First-principles data

| Compound | Space group | System | Theory | Remark | Result | observed |
|---|---|---|---|---|---|---|
| S8Ti7 | Amm2 | - | GGA-PBEsol | - | bulk modulus 120 GPa | - |
| AlOs4ScTaTi | P4/mmm | (201) face | r²SCAN | - | work function 4.10 eV | - |
| Sc3Ni7B2 | P63/mmc | - | r²SCAN | - | formation energy -0.55 eV/atom | - |
| Mn6NaO18Sr5 | Cmc2_1 | (110) face | r²SCAN | - | surface energy 0.92 J/m2 | - |
| In2Se2Te | R-3m | - | HSE | - | computed band gap 0.00 eV | - |
| C36GeSi35 | P3m1 | - | r²SCAN | - | Young's modulus 462 GPa | - |
| Nd(NH2SO3)3·2H2O | P-1 | (10-1) face | r2SCAN+D4 | perhaps lowered by a distortion | surface energy 0.32 J/m2 | - |
| O6SiV4 | Pnma | - | r2SCAN+U | - | shear modulus 112 GPa; Young's modulus 279 GPa | - |
| CoFe5Ga2 | P4/mmm | - | r²SCAN | - | magnetic moment 1.79 μB/atom | - |
| L21 Rh2SnTi | - | - | r²SCAN | - | volume 15.7 Å³/atom | - |
| Cd6ZnSb2Te4 | C2 | - | G0W0 with spin-orbit coupling | - | computed band gap 1.09 eV | - |
| Zn4TiMo3O12 | Cm | - | r²SCAN | - | shear modulus 69 GPa; Young's modulus 183 GPa | - |
| CdCu2SeSnTe3 | Cm | - | HSE | - | computed band gap 0.65 eV | - |
| ZrFeGe2 | Pbam | - | r²SCAN | - | shear modulus 80 GPa; Young's modulus 200 GPa | - |
| AlY3 | Pm-3m | - | r²SCAN | - | largest atomic moment 0.33 μB; magnetisation 0.15 T; size of the spin polarisation at Fermi level 35 %; lead of parallel spins over the best other order 5 meV per magnetic atom | - |
| CuIn2Na3S8Sc2 | P2/m | (102) face, slab: large | the study of adsorption in HSE06+D4 (starting from r2SCAN+rVV10's structures) | - | adsorption energy of CO by HSE06+D4 -0.59 eV | - |
| Cs6Pd3C4 | R-3 | (11-20) surface | r²SCAN | - | surface energy 0.24 J/m2 | - |
| Cd3Se2Te | P3m1 | (01-13) face | r2SCAN+rVV10 | - | surface energy 0.47 J/m2 | - |
| Mg3In4Se9 | C2 | - | r2SCAN+rVV10 | - | bulk modulus 34 GPa | - |
| KLi2O2Rb | P4/nmm | gap: HSE06 | the Bethe-Salpeter equation (on r2SCAN's bands) | - | binding energy of the lowest singlet exciton by the Bethe-Salpeter equation 0.678 eV; height of the first bright exciton above the lowest singlet 12 meV; separation of the lowest singlet from the first that isn't dark 12 meV; total oscillator strength of the first bright exciton 0.59 per nm³; best-polarised oscillator strength of the first bright exciton 0.9 per nm³; height of the lowest singlet exciton above the lowest triplet 48.4 meV | - |
| Hf5N8RbSc2 | P-3m1 | - | r²SCAN | - | volume 12.7 Å³/atom | - |
| AlCuTe2 | I-42d | - | r²SCAN | - | volume 27.4 Å³/atom | - |
| CsLiO | Pnma | (001) face | band alignment in G0W0 (on r2SCAN's bands) | - | ionisation energy by G0W0 at the most stable face 3.34 eV; electron affinity by G0W0 -1.08 eV | - |
| Cd4Se15Zn12 | I-43m | - | r²SCAN | - | density 5.52 g/cm³; energy above competing phases 28 meV/atom; cohesive energy 2.71 eV/atom | - |
| CoGe2RhSc2 | P2_1/m | (100) face | r²SCAN | - | work function 2.81 eV | - |
| CoFe6Pd3 | C2/m | - | r²SCAN | - | formation energy -0.06 eV/atom | - |
| As2Mg2Sr | Pnma | - | r²SCAN | - | shear modulus 23 GPa; Young's modulus 59 GPa | - |
| MgPrPt | P-62m | H_i center | r²SCAN | 4f moments left out | binding energy of one added H atom 0.25 eV; volume that one added H atom takes up 1.8 Å³; change of the cell's net moment with one H atom added 0.00 μB | - |
| Lu2Se3 | Ia-3 | - | r²SCAN | - | formation energy -2.06 eV/atom | - |
| AlO4P | I4_1/a | - | r²SCAN | - | shear modulus 43 GPa; Young's modulus 105 GPa | AlO4P (berlinite, P3121): shear modulus 33 GPa (single crystal, 298 K, isotropic average) |
| IrMgOsV | Pmma | - | r²SCAN | - | formation energy -0.41 eV/atom | - |
| MnP-type PdSi | Pnma | - | r²SCAN | - | bulk modulus 163 GPa | - |